First-principles data

An N atom (bonded to 2 H and C) of intact adsorbed aniline on clean (100) facet of the cubic polymorph of TaN (distorted structure) (areal coverage of 0.65 per square nanometer) was studied in RPBE ΔSCF on r2SCAN+rVV10 geometries (remark: not checked against measurements; the thin slab distorts; the surface is metastable, as it has a lower form; the slab is probably too thin, so it may be 0.4 eV off), where its core-level N 1s binding-energy shift (relative to N bonded to 2 H and C in gaseous aniline, after adding the adsorbate-free surface's work function) equals -1.84 eV.
An N atom (bonded to 2 N, and to Ir of the surface) of intact adsorbed benzotriazole on p(2×2)-O/Ir(111) (0.25 ML, fcc hollow) (areal coverage of 0.98 per square nanometer) was studied in r2SCAN ΔSCF on r2SCAN+rVV10 geometries (remark: not checked against measurements), where its core-level N 1s binding-energy shift (relative to N bonded to 2 N in gaseous benzotriazole, after adding the adsorbate-free surface's work function) equals 0.29 eV, its initial-state part of the N 1s shift (relative to N bonded to 2 N in gaseous benzotriazole, after adding the adsorbate-free surface's work function) equals 3.03 eV and its final-state (screening) part of the N 1s shift (relative to N bonded to 2 N in gaseous benzotriazole, after adding the adsorbate-free surface's work function) equals -2.74 eV.
An N atom (bonded to 2 H and C, and to Si of the surface) of intact adsorbed MeNH2 on adsorbate-free CoSi<sub>2</sub>(111) cut to expose an intact Si-Co-Si sandwich layer (areal coverage of 0.91 per square nanometer) was studied in PBEsol ΔSCF on r2SCAN+rVV10 geometries (remark: not checked against measurements), where its core-level N 1s binding-energy shift (relative to N bonded to 2 H and C in gaseous MeNH2, after adding the adsorbate-free surface's work function) equals 0.97 eV.
Within r2SCAN ΔSCF on r2SCAN+rVV10 geometries, an N atom (in C6H18HfN3; bonded to 2 C and Hf) of the adsorbed product of the step Hf(NMe2)4 → Hf(NMe2)3* + NMe2* on bare (-111) surface of monoclinic ZrO<sub>2</sub> (areal coverage of 0.75 per square nanometer) (remark: not checked against measurements; the product may have lower forms) is found to have a N 1s BE shift from N attached to 2 C and one Hf in TDMAHf vapor of -0.20 eV, an initial-state contribution to ΔCEBE(N 1s) w.r.t. N bonded to 2 C and Hf in an isolated Hf(NMe2)4 molecule of 0.80 eV and a N 1s final-state shift referenced to N bonded to 2 C and Hf in gaseous TDMAHf of -1.00 eV.